compound	space group	system	theory	tin isomer shift referenced to SnO2 or CaSnO3 [mm/s]	Mössbauer quadrupole splitting of tin [mm/s]	zz component of the Sn electric-field-gradient tensor in its principal axis system [×10²¹ V/m²]	asymmetry parameter η of the Sn EFG tensor
YSn2Se4	Cmcm, orthorhombic	tin-119 Mössbauer spectra	r²SCAN+rVV10	3.28	0.37	-4.48	0.12